{"formula": "gas-phase oxidative addition of N₂H₄ to Ru(tmm)(CO)₂ to give Ru(NH₂)₂(tmm)(CO)₂", "case": "tmm: trimethylenemethane", "xc": "PW6B95-D3(BJ) on a saddle from the learned potential OrbMol-v2", "remark": "not checked against measurements; DFT didn't confirm this saddle", "transition-state electronic energy relative to the separated reactants (triplet path) [kJ/mol]": 213.7}
{"formula": "gas-phase reaction CH3OH → CH2OH + H", "xc": "PBE0-D3(BJ)", "remark": "not checked against measurements", "molar reaction enthalpy at 298 K [kJ/mol]": 384.7, "entropy change on reaction at a temperature of 298 K and a pressure of 1 bar [J/(mol K)]": 117}
{"formula": "the reaction Ru(EtCp)(dmpd)* → Ru(dmpd)* + (EtCp)* on Ru(0001) precovered with 0.6 (EtCp) per nm²", "case": "1.59 nm² cell, dmpd: 2,4-dimethylpentadienyl", "xc": "harmonic transition-state theory on optB88-vdW//rev-vdW-DF2", "remark": "the same calculation in rev-vdW-DF2 missed its lab check on clean surfaces' barriers; DFT didn't follow the whole path; the saddle is mainly another motion than the bond's breaking; may be too fast, as any rise to the separated fragments isn't counted", "base-10 logarithm of the forward reaction rate constant in s⁻¹ at 200 °C": 2.0, "base-10 logarithm of the forward reaction rate constant in s⁻¹ at 300 °C": 3.9, "base-10 logarithm of the forward reaction rate constant in s⁻¹ at 400 °C": 5.3}
{"formula": "amorphous InGaZnO4", "case": "Ga atom (with a share of the trapped electrons; neighbours O at 1.88, 1.89 and 1.92 Å; nearest metal In at 2.74 Å; 1.74 Å from the defect) at an O vacancy (charge 0; the missing O was bonded to 1 In, 1 Ga and 2 Zn; nearest metals In at 1.7 Å, Ga at 1.7 Å, Zn at 2.4 Å, Zn at 2.8 Å and In at 3.6 Å)", "xc": "r²SCAN", "remark": "a learned potential made the glass", "s-electron gain inside the atomic sphere vs. the same atom with no defect": 0.10}
{"formula": "(100) face of bare copper", "case": "ordered monolayer of the thiol C11H24S (R-SH → RS* + ½ H2, R = undecyl), areal density 5.26 nm⁻², 2-molecule supercell", "xc": "rev-vdW-DF2", "remark": "not checked against measurements; without the metal adatoms that real thiolates bind", "per-molecule reaction energy ΔEr (from the uncoated surface and gaseous reactant, ΔEr < 0 favorable) [eV]": -2.28, "SAM formation energy per area vs the unfunctionalized surface and gas-phase precursor (favorable when negative) [eV/nm²]": -12.0}
{"formula": "Sn adatom on a free-standing 1T-ZrS₂ monolayer containing a single top-layer S vacancy", "xc": "rev-vdW-DF2 on r²SCAN+rVV10 geometries", "remark": "the same calculation in r2SCAN+rVV10 missed its lab check", "binding energy at the most stable site, relative to the free atom (positive = bound) [eV]": 3.05, "saddle-point energy for passing through, measured from the free-atom limit [eV]": 0.14, "energy relative to an adatom on the pristine sheet at its deepest site [eV]": -0.38, "energy of the penetration transition state referenced to the adatom on the pristine sheet [eV]": 2.82}
{"formula": "wurtzite AlN doped with 8.33% B on the cation sites", "case": "zero external stress, random alloy modelled by one Al₄₄B₄N₄₈ SQS, no domain walls", "xc": "GGA-PBEsol", "remark": "the same calculation in r2SCAN+rVV10 missed its lab check", "piezoelectric strain coefficient d33 [pm/V]": 5.5, "piezoelectric strain coefficient d31 [pm/V]": -2.3, "piezoelectric strain coefficient d15 [pm/V]": -2.5, "d33,f of a substrate-clamped film along the c axis [pm/V]": 4.12}
{"formula": "the gas-phase dissociation GaMe(PH3)⁺ → GaMe⁺ + PH3", "xc": "ωB97M-V//ωB97X-D3(BJ)", "remark": "not checked against measurements", "0 K dissociation energy [eV]": 0.90}
{"formula": "OH-covered wurtzite ZnO(101̄0) with 3.0 terminal OH nm⁻², 3.0 bridging OH nm⁻² and 3.0 H₂O nm⁻²", "case": "band of the bend of OH bonded to three Zn (mixed with the wag of OH2 bonded to Zn; the lower in wavenumber of 2 such; 4 modes per cell), in-plane cell area of 1.3 nm²", "xc": "r²SCAN+rVV10", "portion of the band attributable to the stated motion [%]": 74}
{"formula": "Al substituting for Ni at the asymmetric 35.4° grain boundary (1 -4 1)/(-11 -4 5) (Σ27) in CsCl-type NiAl", "case": "lowest arrangement found, 1.92 antisite atoms per nm²", "xc": "PBEsol + Landauer transport", "remark": "the same calculation in r2SCAN missed its lab check on pure metals' clean boundaries; includes any change in the boundary's own structure", "excess specific resistance relative to the clean boundary [fΩ m²]": -0.017}
{"formula": "Al7 In1 N8", "sg": "Cm", "case": "Mg_Al center, chemically ordered alloy, 2a site, 4 N neighbors, mean bond length 1.91 Å, elemental reservoirs", "xc": "rev-vdW-DF2 with HSE06 band edges", "remark": "not checked against measurements", "midgap formation energy [eV]": 1.85, "most stable charge state with the Fermi level at midgap [e]": -1}
{"formula": "titanium(IV) carbide", "sg": "Fm3̄m", "case": "cleavage on the (110) plane, titanium and carbon in the top layer of each fracture surface, split between planes spaced 1.53 Å apart", "xc": "PBEsol on rescaled r²SCAN geometries", "remark": "not checked against measurements", "work of cleavage into two relaxed (1×1) surfaces [J/m²]": 8.02, "rigid decohesion energy (sum over both surfaces, no relaxation) [J/m²]": 8.57, "peak cohesive stress in unrelaxed cleavage, approximated by the stress at r2SCAN's peak-stress opening [GPa]": 55.2}
{"formula": "the bcc Mo(110) / about 10 Å of melt-quenched TiN / bcc Mo(110) junction", "case": "the lowest in energy of 3 small samples, listed from the bottom up, close-packed rows parallel", "xc": "PBEsol + Landauer transport", "remark": "the same calculation in r2SCAN missed its lab check on sharp joins of pure metals; a learned potential made the glass; the film has reacted with the leads; its magnetic state is unsure", "spin-up specific resistance [fΩ m²]": 7.56, "spin-down RA product [fΩ m²]": 7.56}
{"formula": "gas-phase dissociative ionization e⁻ + Al(nPr)Cl → AlCl + nPr⁺ (rearranged) + 2 e⁻", "xc": "r²SCAN-D4//ωB97X-D3(BJ)", "remark": "not checked against measurements", "thermochemical threshold at 0 K [eV]": 8.64}
{"formula": "gas-phase reaction Be(OtBu)2 → Be(OtBu) + OtBu", "xc": "PBE0-D3(BJ)", "remark": "not checked against measurements", "bond dissociation enthalpy at 298 K [kJ/mol]": 493.1, "reaction entropy at a temperature of 298 K and a pressure of 1 bar [J/(mol K)]": 166}
{"formula": "gaseous YS", "case": "name: yttrium monosulfide", "xc": "r²SCAN-D4//ωB97X-D3(BJ)", "remark": "not checked against measurements", "vertical IE [eV]": 6.26, "adiabatic ionisation energy [eV]": 6.26, "vertical electron affinity EA_v [eV]": 1.32, "EA_ad [eV]": 1.37, "vertical detachment energy of the anion [eV]": 1.39}
{"formula": "YAG (Y3Al5O12)", "sg": "Ia-3d", "case": "As on Al's site, on the 16a site with 6 O neighbours at a mean 1.92 Å", "xc": "r²SCAN", "QTAIM charge of the As atom with the defect in the +2 charge state [e]": 2.95, "QTAIM charge of the As atom with the defect in the 0 charge state [e]": 1.78}
{"formula": "InAs (F-43m) at 6.25% Mg occupancy of the In site (1.1×10²¹ Mg atoms per cm³)", "case": "periodically repeated neutral impurity, at the pure host's r2SCAN+rVV10 lattice constants, SOC not included", "xc": "HSE06 on r²SCAN geometries", "remark": "not checked against measurements", "εv − εF for the undoped host with a jellium background at matched hole concentration [eV]": 0.299}
{"formula": "a-In-Zn-O (cation ratio In:Zn = 1:2)", "case": "In atom (neighbours O at 2.05, 2.08, 2.10, 2.18 and 2.63 Å; nearest metal Zn at 2.89 Å; 2.15 Å from the defect) at an O vacancy (charge +1; the missing O was bonded to 2 In and 1 Zn; nearest metals Zn at 1.7 Å, In at 2.1 Å, In at 2.1 Å, Zn at 2.9 Å and Zn at 3.2 Å)", "xc": "r²SCAN", "remark": "a learned potential made the glass; this form is never the stable one in HSE06", "Ns↑ − Ns↓ in the atom's PAW sphere [electrons]": 0.003, "np↑ − np↓ within the atomic PAW sphere [electrons]": 0.010, "d-projected spin population within the atomic PAW sphere [electrons]": 0.013}
{"formula": "Cl occupying the oxygen site in amorphous 10:1:1 In-Ga-Zn oxide", "case": "oxygen site, nearest neighbors in the defect-free cell: Zn 1.97 Å, In 2.13 Å, Ga 2.15 Å, In 2.21 Å", "xc": "HSE06 (relaxed in HSE06)", "remark": "a learned potential made the glass; not checked against measurements; one site in one model", "ΔE_rxn of O vacancy filling (½Cl₂ reference, charge +2 → +1, EF = EC, negative when favored) [eV]": -1.35}
{"formula": "pair of neutral Cr and Br atoms in vacuum", "case": "ΔE = E_pair − ΣE_atom, lowest electronic state identified", "xc": "scalar-relativistic Hartree-Fock", "remark": "not checked against measurements", "V(r = 0.25 Å) [eV]": 8866.8, "V(r = 0.3 Å) [eV]": 5805.7, "V(r = 0.35 Å) [eV]": 4015.1, "V(r = 0.4 Å) [eV]": 2726.1, "V(r = 0.45 Å) [eV]": 1908.4, "V(r = 0.5 Å) [eV]": 1381.7}
{"formula": "the reaction MoHCp(CO)3(g) + 5 H2O2(g) → Mo(s) + 5 CO2(g) + 3 CO(g) + 8 H2(g)", "xc": "CCSD(T) with measured sublimation enthalpies", "reaction enthalpy at 298 K [eV]": -13.28}
{"formula": "amorphous TiO₂ surface bearing 4.1 OH groups per nm²", "case": "reaction O-[C4H12NSi]* + Ti(NMe2)4 → O-Ti(NMe2)3* + [C4H12NSi]NMe2* (Ti(NMe2)4 = tetrakis(dimethylamido)titanium) at a full inhibitor layer of bis(dimethylamino)dimethylsilane (bound by SiMe2(NMe2)2 + H* → SiC4H12N* + C2H7N; 2.0 per nm²), less one molecule per cell,, at a gas pressure of 10 Pa, in a 1.46 nm² simulation cell", "xc": "transition-state theory on r²SCAN+rVV10", "remark": "not checked against measurements; from a constrained structure, not a true saddle; one patch of a glass that a learned potential made; the product can fall back, so it assumes a further step that takes 1 s; the true top may be higher; with estimated vibrations", "log10 of the net rate per site in s⁻¹ at 150 °C, ignoring competing reactions": -13.6, "log10 of the net rate per site in s⁻¹ at 250 °C, ignoring competing reactions": -12.5, "log10 of the net rate per site in s⁻¹ at 350 °C, ignoring competing reactions": -13.1}
{"formula": "Cu(111) (bare) against a-Si₃N₄ terminated by NH₂ at 4.3 per nm² and NH at 4.3 per nm²", "case": "initial uptake of tetrakis(tert-butoxo)hafnium after the inhibitor acetylacetone (enol) (100 Pa; a layer with a one-molecule gap in each cell wherever it stays), precursor pressure at the surface 10 Pa", "xc": "transition-state theory on r²SCAN+rVV10 (no better than guessing on published processes)", "remark": "this method missed its lab check on sticking probabilities; first steps on ideal surfaces, not a film's selectivity; one patch of a glass that a learned potential made; the limits are for a further step that takes 1 s or no time; the slab has a lower form; this approach missed its lab check on selectivity; uptake on Cu(111) may be too high", "lower limit of log10 of the uptake-rate ratio Cu(111)/Si₃N₄ at 150 °C": -12.9, "lower limit of log10 of the uptake-rate ratio Cu(111)/Si₃N₄ at 250 °C": -10.9, "lower limit of log10 of the uptake-rate ratio Cu(111)/Si₃N₄ at 350 °C": -8.9, "upper bound on log10 of the uptake-rate ratio, Cu(111) to Si₃N₄, at 150 °C": -5.4, "upper bound on log10 of the uptake-rate ratio, Cu(111) to Si₃N₄, at 250 °C": -4.7, "upper bound on log10 of the uptake-rate ratio, Cu(111) to Si₃N₄, at 350 °C": -3.5}